In the lab, LiPO3 (monoclinic, P2/c) shows a formation enthalpy of -1254.8 kJ/mol (298 K). LiPO3 in R3m was studied in r²SCAN+D3(BJ), where its formation energy equals -2.16 eV/atom.
Within SevenNet-l3i5 (machine-learned potential), CuGaHfTiO6 in R3 is found to have a formation energy of -2.34 eV/atom.